r²SCAN+D3(BJ)-ATM predicts that Na2SiS3 (Cmc21) has a mean atomic volume of 23.4 Å^3/atom.

PET-OMat-S (machine-learned potential) predicts that Zn5S2SeTe2 (R3m) has a G_Hill of 25.36 GPa, a Young's modulus E in the Hill approximation of 65.45 GPa, a single-crystal elastic constant C11 of 86.44 GPa, a single-crystal elastic constant C12 of 37.02 GPa, a single-crystal elastic constant C13 of 29.52 GPa and a single-crystal elastic constant C33 of 103.7 GPa.